DFT results

| Compound | Symmetry | Method | Remark | Enthalpy of mixing ΔH<sub>mix</sub> with respect to pure I4/mmm indium and I4/mmm aluminum [meV/atom] |
|---|---|---|---|---|
| Al-In compound AlIn<sub>3</sub> | I4/mmm | PET-MAD-S 1.6 (machine-learned potential) | doubtful: it relaxed to a cell whose proportions differ from the given one's by over 8% | 133.8 |